DFT results

| Crystal | System | Method | Shortest bond from adsorbate As to surface La [angstrom] | Largest change in d(As–H) from the free to the adsorbed molecule [angstrom] |
|---|---|---|---|---|
| AsH3 on bare h-La2O3(0001) | coverage 0.83 per nm², intact | r2SCAN+rVV10 | 3.37 | -0.004 |